DFT results

Q: What does LAK on r²SCAN geometries give for an O atom (bonded to 1 In, 1 Ga and 1 Zn; 3.64 Å from the defect) at interstitial H (charge -1; as a hydroxyl; nearest metals Ga at 2.4 Å, In at 2.6 Å, In at 2.6 Å, Zn at 3.0 Å and Ga at 3.2 Å) in a-InGaZnO4 model prepared by cooling at 270 K/ps (remark: such values missed their lab check; a learned potential made the glass; it may ionize in a larger cell; metals trap two of the electrons, and in HSE06 such forms are almost never as stable as charge +1; includes a lasting rearrangement of the glass; the sign means little, as η is near 1)?
A: The electric quadrupole coupling constant C_Q of the O-17 nucleus is -3.80 MHz.